DFT results

- Ba₄SrZn₅ (space group P4/mmm): r2SCAN states at the Fermi level per eV per atom of its element (Ba 5d) 0.89, states at the Fermi level per eV per atom of its element (Sr 4d) 0.82, states at the Fermi level per eV per atom of its element (Zn 3d) 0.005
- Ba2AgZn4Ge3 (space group P-4m2): r2SCAN states at the Fermi level per eV per atom of its element (Ba 5d) 0.57, states at the Fermi level per eV per atom of its element (Ag 4d) 0.026, states at the Fermi level per eV per atom of its element (Zn 3d) 0.008, states at the Fermi level per eV per atom of its element (Ge 4s) 0.013, states at the Fermi level per eV per atom of its element (Ge 4p) 0.27
- Sc₂Mn₁₂P₇ (space group P6̄): r2SCAN states at the Fermi level per eV per atom of its element (Sc 3d) 0.40, states at the Fermi level per eV per atom of its element (Mn 3d) 0.61, states at the Fermi level per eV per atom of its element (P 3p) 0.12
- SrCaPd₂ (space group P4/mmm): r2SCAN states at the Fermi level per eV per atom of its element (Sr 4d) 0.38, states at the Fermi level per eV per atom of its element (Ca 3d) 0.24, states at the Fermi level per eV per atom of its element (Pd 4d) 0.15